{"compound": "Ga2SeTe (GaSe structure) bilayer, layers ordered Se-Ga-Ga-Te then Te-Ga-Ga-Se going up, under AbbA BccB → AbbA CaaC sliding", "system": "stacking notation starts at the bottom, capitals mark anions", "method": "DFT-LDA", "remark": "not checked against measurements", "γ_DW (shear, Frenkel-Kontorova) [eV/nm]": 0.757, "tensile-type domain boundary energy (Frenkel-Kontorova) [eV/nm]": 1.216, "tensile domain wall width (Frenkel-Kontorova model) [nm]": 6.11}